Computed values

r2SCAN on r2SCAN+rVV10 geometries gives the reaction B-O + NH3 → B-NH2 + H-O of one molecule with one B-O bond in BPSG oxide with atomic ratios B/Si = 3/14 and P/Si = 2/14 (simulation cell Si<sub>28</sub>B<sub>6</sub>P<sub>4</sub>O<sub>75</sub>) (3 typical bonds, averaged) (remark: the same calculation in r2SCAN+rVV10 missed its lab check on reaction energies; the glass is a bond-switching model) an energy change on reaction, starting from the free gas and the gas-free glass (negative when favoured) of 0.35 eV.

RPBE//r2SCAN+rVV10 predicts that an inhibitor layer of p-toluidine (bound by toluidine → C7H8N* + ½ H2) on clean Ru(0001) (cell footprint 1.57 nm²) (remark: r2SCAN+rVV10 missed its lab check on layers' densities and losses) has a reaction energy per newly adsorbed molecule as the surface density rises from 0 to 0.6 molecules/nm² of -0.38 eV, a reaction energy per newly adsorbed molecule as the surface density rises from 0.6 to 1.3 molecules/nm² of -0.09 eV, a reaction energy per newly adsorbed molecule as the surface density rises from 1.3 to 1.9 molecules/nm² of 0.13 eV and a reaction energy per newly adsorbed molecule as the surface density rises from 1.9 to 2.5 molecules/nm² of 1.50 eV.

r2SCAN+rVV10 gives an isolated Rh adatom on Rh(111) with 0.25 ML of Ir substituted into the surface layer (remark: this method missed its lab check on metal adatoms; the slab's magnetism may be an artefact; the added element's arrangement is assumed) an adsorption energy relative to the free atom (negative = bound) of -4.373 eV.

optB88-vdW//rev-vdW-DF2 gives Ni(iPr-dad)2 adsorbed on Ni/Si-terminated NiSi(111) precovered with 13.0 Si per nm² (1.54 nm² cell, iPr-dad: 1,4-diisopropyl-1,4-diazabutadiene) (remark: the same calculation in rev-vdW-DF2 missed its lab check on clean surfaces; the search may have missed a lower arrangement of the layer) an adsorption energy E<sub>ads</sub> (negative = bound) of -1.49 eV.

RPBE//rev-vdW-DF2 predicts that CH<sub>3</sub>C(C)(CH<sub>2</sub>)NH<sub>2</sub>* dissociation to CH<sub>3</sub>C(C)CH<sub>2</sub>* + NH<sub>2</sub>* on β-Mo<sub>2</sub>N(001) (Mo/N termination) has a barrier height from the adsorbed reactant to the transition state of 0.98 eV.

r2SCAN on r2SCAN+rVV10 geometries gives a surface O atom (bonded to H, Ga and In; 0.3 Å below the surface's top heavy atom; one of 2 alike) of amorphous InGaZnO<sub>4</sub> surface at a coverage of 6.9 OH per nm² (remark: one small patch, and a learned potential made the glass; the surface is metastable, as it has a lower form) a ground-state partial charge on O from Bader analysis of -1.29 e, a final-state partial charge on O from Bader analysis, including the charge of the core hole of -0.79 e and an initial-state O 1s CLS range over like atoms (max − min) of 0.19 eV.

r2SCAN+rVV10//rev-vdW-DF2 predicts that the decomposition of chemisorbed or physisorbed Hf(NH<sub>2</sub>)Cl<sub>3</sub> to surface-bound Hf(NH)Cl<sub>3</sub> and H on Hf/N-terminated HfN(100) (remark: the same calculation in rev-vdW-DF2 missed its lab check; the program warned about an electronic state) has a barrier height from the adsorbed reactant to the transition state of 1.40 eV.

GGA-PBEsol gives Hf<sub>0.5</sub>Zr<sub>0.5</sub>O<sub>2</sub>:Ba (Pca2₁, 6.25% cation-site substitution, 3.12% of O sites vacant for charge balance) ((111) epitaxial film, +2% biaxial strain, alloy modeled by one Hf<sub>15</sub>Zr<sub>15</sub>Ba<sub>2</sub>O<sub>62</sub> SQS) (remark: not checked against measurements; the polar phase is strongly distorted) an average low-frequency dielectric constant at constant strain of 32.8, a film k value (static, out-of-plane, fixed strain) of 29.9, an average ion-clamped dielectric constant ε<sub>∞</sub> of 5.23, a static relative permittivity ε<sub>r</sub> along the long axis a at constant strain of 25.0, a static dielectric constant along b at fixed strain of 30.3 and a polar-axis (c) static dielectric constant, strain-clamped of 43.0.

harmonic transition-state theory on RPBE//rev-vdW-DF2 gives the reaction Mo((CH3)3CN)* → Mo* + (CH3)3CN* on Si-terminated hexagonal MoSi2(10-11) (remark: the saddle has no imaginary mode on a rigid slab; the barrier may be too low, as DFT didn't follow the whole path) a log10 of the forward rate coefficient in s⁻¹ at 200 °C of 0.8, a log10 of the forward rate coefficient in s⁻¹ at 300 °C of 2.8, a log10 of the forward rate coefficient in s⁻¹ at 400 °C of 4.3 and a log10(k<sub>rev</sub>/s⁻¹) at 300 °C, per site at unit coverages of 8.6.

LDA gives TiO<sub>2</sub>:Al (rutile, 2 Al_Ti + 1 V_O in 16 f.u.) (lowest arrangement found, (001) film at +1% biaxial strain, space group Fmm2) (remark: not checked against measurements; the rutile cell can't hold a distortion that may lower it) a calculated band gap of 1.92 eV.

PBEsol on HSE06 geometries predicts that a N vacancy in AlN (charge 0, spin 1/2, about Cs symmetry, nucleus: Al with 3 N at 1.88 to 1.90 Å, with the most spin) (remark: the isotropic part lacks core polarization) has an isotropic component of the aluminum-27 hyperfine interaction of 194 MHz and an axial part b of the aluminum-27 hyperfine interaction (A∥ = A<sub>iso</sub> + 2b) of 14.2 MHz.

r2SCAN-D4//ωB97X-D3(BJ) gives the polar dissociation of an isolated GaCl<sub>2</sub>Br molecule to GaCl<sub>2</sub>⁺ and Br⁻ by electron impact (remark: not checked against measurements) a 0 K thermochemical threshold energy of 8.48 eV.

HSE06 on r2SCAN geometries predicts that SiGe (F-43m) with Bi on 6.25% of the Si sites (1.5×10²¹ cm⁻³) (ordered alloy, periodic array of neutral dopants, at the undoped r2SCAN lattice, no spin-orbit coupling) (remark: this method missed its lab check; the sampled k-points may miss some valleys) has a Fermi energy measured from the top of the valence band of 1.307 eV, a conduction-electron optical mass m<sub>opt</sub> of 0.380 m₀ and an unscreened plasma frequency of 2.31 eV.

r2SCAN ΔSCF on r2SCAN+rVV10 geometries predicts that a surface Ga atom (bonded to 3 N, and to O of the adsorbate; level with the adsorbate-free surface's top heavy atom) beside reacted acetic acid (split into C2H3O2 (on Ga) and H (on N)) on clean GaN(10-10) surface (coverage 1.01 × 10¹⁴ cm⁻²) (remark: its lab check passed, but had no case like this; other products may be lower) has a Ga 2p3/2 relative binding energy (substrate line set to zero) of 0.30 eV, a Ga 2p3/2 core-level shift excluding final-state screening, relative to the same line of the substrate of 0.00 eV and a Ga 2p3/2 final-state shift vs. the substrate line of 0.30 eV.

HSE06 (relaxed in HSE06) + transition-state theory with r2SCAN prefactors gives an intact H<sub>2</sub> molecule in the interstitial space of amorphous In–Ga–Zn oxide (In/Ga/Zn = 5/1/3) (averaged over sites lining the voids) (remark: a learned potential made the glass; not checked against measurements) a log10(Γ/s⁻¹) of the minimum-barrier H<sub>2</sub> → H(metal) + hydroxyl transition, q = 0, T = 100 °C of 7.4, a log10(Γ/s⁻¹) of the minimum-barrier H<sub>2</sub> → H(metal) + hydroxyl transition, q = 0, T = 250 °C of 8.8 and a log10(Γ/s⁻¹) of the minimum-barrier H<sub>2</sub> → H(metal) + hydroxyl transition, q = 0, T = 400 °C of 9.5.

PBE0-D3(BJ) gives the gas-phase reaction [WO2Cl2]2 → 2 WO2Cl2 (remark: not checked against measurements) a heat of dissociation at 298 K of 66.0 kJ mol⁻¹ and an entropy of reaction at 298 K and 1 bar of 195 J/(mol K).